Q: What does r2SCAN+rVV10 give for the (01-1) surface plane of scandium thiophosphate (ScPS₄) [No. 2]?
A: The specific surface energy is 0.21 J/m^2.